{"formula": "Sc₃Ir₄Zn", "sg": "P4/mmm", "case": "(100) face, Sc₃Zn-terminated, with 4 Ir beneath", "xc": "r²SCAN", "work function [eV]": 3.41}